First-principles data

Formula & Space group & Case & Theory & Surface energy [J/m2] \\
\hline
NbRh & P2/m & (11-1) surface & r2SCAN meta-GGA & 2.4 \\